First-principles data

[HSE12s+SOC] NiRuAl3 [I4mm]: calculated E_g = 0.00 eV
[HSE06+D3] SeS [P1] (remark: doubtful): directionally averaged hole effective mass (harmonic mean) = 0.781 m₀
[SCAN] Sn₂PdNi₂ [P3m1]: DOS within ~0.2 eV of E_F = 0.430 states/eV per atom
[hybrid DFT (HSE06)] TiFeAs [P-62m] (remark: doubtful: a missing or small moment may come from starting with too little spin, or none): DOS within ~0.2 eV of E_F = 0.435 states/eV per atom
[r2SCAN+D3(BJ)-ATM] C₆F₄I₂ [P2₁/c]: directionally averaged hole effective mass (harmonic mean) = 1.865 m₀
[r2SCAN50] AuNa₄H₃ [Fmmm]: calculated min. direct gap = 3.761 eV
[DFT (r2SCAN)] ordered Si₁.₅Ge₀.₅C [Cm], (001) biaxial strain, ε = -0.75%: calculated E_g = 0.00 eV
[DFT (r2SCAN)] Al₃Co₃Nb₂ [P4mm], uniaxial [110] strain of +1.5%: DOS within ~0.2 eV of E_F = 0.673 states/eV per atom, total energy per atom referenced to zero strain = 2.412 meV per atom, uniaxial stress σ (positive in tension) = 3.952 GPa
[DFT-PBEsol] SrPdSb3 [I4mm]: ΔE_f = -0.52 eV/atom
[DFT-PBEsol] Fe₂LaSi [P6₃/mmc]: magnetization M = 0.58 μB per atom
[hybrid DFT (HSE06)] MnCd₃S₃Se [Amm2], (001) biaxial strain, ε = -1%: magnetization M = 0.62 μB per atom
[SevenNet-l3i5 (machine-learned potential)] AlGaPd₂Cd₄ [P6̄m2]: atomic volume = 19.0 A^3/atom
[DFT (r2SCAN)] Sn₃Ge₂Si₇ [P3m1], biaxially strained by +2% in the (112̄0) plane, cell otherwise fixed: total energy per atom referenced to zero strain = 10.58 meV per atom, mean in-plane normal stress in the tension-positive convention = 3.381 GPa
[hybrid DFT (HSE06)] AgAu2Sn [Cmc21]: atomic volume = 19.8 A^3/atom
[HSE12s] FeB [P6̄m2], uniaxial [11̄00] strain of -0.75%: calculated E_g = 0.00 eV; vs lab value: unstrained FeB (Pnma): band gap = 0 eV (a metal, no gap)
[mBJ] CSe₂ [Pa3̄], at 6 gigapascals: directionally averaged hole effective mass (harmonic mean) = 0.696 m₀
[GW (G₀W₀@r2SCAN)] In6GaAs7 [R3]: calculated min. direct gap = 0.378 eV
[r2SCAN-L] AgPdSc₂ [Fm3̄m]: ΔE_f = -0.52 eV/atom
[DFT (r2SCAN)] Cu₂Co₂MoTa₃ [P4mm]: atomic volume = 14.3 A^3/atom
[mBEEF] WV₄C₄N [R3̄m]: DOS within ~0.2 eV of E_F = 0.503 states/eV per atom
[DFT (r2SCAN)] Al₄PAsSb₂ [Cm], uniaxial [001] strain of -3%: electron band mass = 0.36 m₀
[MACE-MPA-0 (machine-learned potential)] NaNdO2 [R-3m], at 3 GPa: atomic volume = 15.3 A^3/atom
[hybrid DFT (HSE06)] B2CS [I-42d]: electron band mass = 0.35 m₀
[MACE-MPA-0 (machine-learned potential)] AgPd₄Re [Pmmm]: incompressibility = 169 GPa